DFT results

r2SCAN run on HfZr₃Sb₂As₂ (space group P3m1) finished: shear modulus (Hill average) = 64.88 GPa, Young's modulus (Hill average) = 163.8 GPa, elastic constant C11 = 169.2 GPa, elastic constant C12 = 76.19 GPa, elastic constant C13 = 89.58 GPa, elastic constant C33 = 188.5 GPa
PET-OMat-S (machine-learned potential) run on TlErS₂ (space group P6₃/mmc) finished: shear modulus (Hill average) = 24.10 GPa, Young's modulus (Hill average) = 61.63 GPa, elastic constant C11 = 83.49 GPa, elastic constant C12 = 28.03 GPa, elastic constant C13 = 28.01 GPa, elastic constant C33 = 82.00 GPa
SevenNet-l3i5+D3(BJ) (machine-learned potential) run on Cs₂KSnOF₅ (space group I4mm) finished: shear modulus (Hill average) = 15.56 GPa, Young's modulus (Hill average) = 39.74 GPa, elastic constant C11 = 50.09 GPa, elastic constant C12 = 27.95 GPa, elastic constant C13 = 14.99 GPa, elastic constant C33 = 52.25 GPa
MACE-MPA-0+D3(BJ) (machine-learned potential) run on Mg₅HgS₄Te₂ (space group P3m1) finished: shear modulus (Hill average) = 11.09 GPa, Young's modulus (Hill average) = 30.82 GPa, elastic constant C11 = 63.81 GPa, elastic constant C12 = 40.91 GPa, elastic constant C13 = 33.92 GPa, elastic constant C33 = 72.22 GPa
r2SCAN run on BaLaFeSnO₆ (space group Pc) (remark: not the ground state) finished: shear modulus (Hill average) = 76.04 GPa, Young's modulus (Hill average) = 197.1 GPa, largest spin moment on one atom = 4.043 μB, Poisson's ratio (Hill average) = 0.296, longitudinal speed of sound in a polycrystal = 6.184 km/s, transverse speed of sound in a polycrystal = 3.329 km/s
PET-OMat-S+D3(BJ) (machine-learned potential) run on K₂Sb₂TeSe₃ (space group P1) finished: shear modulus (Hill average) = 7.53 GPa, Young's modulus (Hill average) = 19.55 GPa, Poisson's ratio (Hill average) = 0.297, longitudinal speed of sound in a polycrystal = 2.475 km/s, transverse speed of sound in a polycrystal = 1.329 km/s, elastic Debye temperature = 137.2 K
MACE-MPA-0 (machine-learned potential) run on Hg₄S₃Se (space group P4̄m2) finished: shear modulus (Hill average) = 13.92 GPa, Young's modulus (Hill average) = 37.94 GPa, elastic constant C11 = 70.97 GPa, elastic constant C12 = 24.60 GPa, elastic constant C13 = 41.45 GPa, elastic constant C33 = 57.79 GPa
rev-vdW-DF2 run on Hf2TiS6 (space group P-31m) finished: shear modulus (Hill average) = 28.43 GPa, Young's modulus (Hill average) = 68.95 GPa, elastic constant C11 = 145.4 GPa, elastic constant C12 = 28.70 GPa, elastic constant C13 = 9.07 GPa
PET-OMat-S+D3(BJ) (machine-learned potential) run on In7GaN5As3 (space group P3m1) finished: shear modulus (Hill average) = 23.42 GPa, Young's modulus (Hill average) = 64.36 GPa, elastic constant C11 = 123.2 GPa, elastic constant C12 = 66.66 GPa, elastic constant C13 = 57.26 GPa, elastic constant C33 = 159.0 GPa
PET-OMat-S (machine-learned potential) run on CaCrRh₂ (space group P4/mmm) finished: shear modulus (Hill average) = 43.72 GPa, Young's modulus (Hill average) = 116.3 GPa, elastic constant C11 = 166.3 GPa, elastic constant C12 = 90.35 GPa, elastic constant C13 = 88.61 GPa, elastic constant C33 = 163.1 GPa
SevenNet-l3i5 (machine-learned potential) run on GaHfZr2N4 (space group P2/m), on the lattice of ScHfZr2N4 finished: shear modulus (Hill average) = 85.72 GPa, Young's modulus (Hill average) = 227.2 GPa, Poisson's ratio (Hill average) = 0.326, longitudinal speed of sound in a polycrystal = 6.252 km/s, transverse speed of sound in a polycrystal = 3.180 km/s, elastic Debye temperature = 464.5 K
PET-OMat-S (machine-learned potential) run on YMnRh₂ (space group P4/mmm) finished: shear modulus (Hill average) = 53.37 GPa, Young's modulus (Hill average) = 139.4 GPa, elastic constant C11 = 189.2 GPa, elastic constant C12 = 74.77 GPa, elastic constant C13 = 94.32 GPa, elastic constant C33 = 174.9 GPa
MACE-MPA-0 (machine-learned potential) run on CdZrO₃ (space group R3̄c) finished: shear modulus (Hill average) = 57.83 GPa, Young's modulus (Hill average) = 154.7 GPa, elastic constant C11 = 281.4 GPa, elastic constant C12 = 152.4 GPa, elastic constant C13 = 107.9 GPa, elastic constant C33 = 184.0 GPa
PET-OMat-S (machine-learned potential) run on Ca3Ga4Sn2 (space group C2/m) finished: shear modulus (Hill average) = 23.30 GPa, Young's modulus (Hill average) = 58.74 GPa, Poisson's ratio (Hill average) = 0.261, longitudinal speed of sound in a polycrystal = 3.919 km/s, transverse speed of sound in a polycrystal = 2.230 km/s, elastic Debye temperature = 252.2 K
PET-OMAD-S (machine-learned potential) run on Ag₅Zn₄Al (space group P4/mmm) finished: shear modulus (Hill average) = 20.05 GPa, Young's modulus (Hill average) = 56.53 GPa, elastic constant C11 = 106.7 GPa, elastic constant C12 = 104.8 GPa, elastic constant C13 = 102.3 GPa, elastic constant C33 = 111.9 GPa
MACE-MPA-0 (machine-learned potential) run on CdHg7S6Se2 (space group P3m1) finished: shear modulus (Hill average) = 14.07 GPa, Young's modulus (Hill average) = 38.28 GPa, elastic constant C11 = 64.88 GPa, elastic constant C12 = 39.18 GPa, elastic constant C13 = 31.05 GPa, elastic constant C33 = 78.68 GPa